We ran HSE06 on NaLiGe4O9 [Pca21] and found that its net magnetization is 0.00 μB per atom.
We ran r²SCAN+D4 on the (010) orthorhombic germanium monotelluride surface [Cmcm] and found that its E_vac − EF is 4.52 eV. Experiment gives GeTe (R3m) a work function of 4.8 eV (2e+20 carriers per cm³, p-type, from Al-Al2O3-GeTe junction, tunnelling).
We ran r²SCAN+rVV10 on cubic Pd₂La₂O₇ [Fd3̄m] and found that its shear modulus is 77 GPa and its modulus of elasticity in tension is 203 GPa.
We ran a fit to the RPA's screening (on r²SCAN's bands) on orthorhombic-I hafnium dioxide [Pbca] and found that its screening parameter μ is 1.50 Å⁻¹.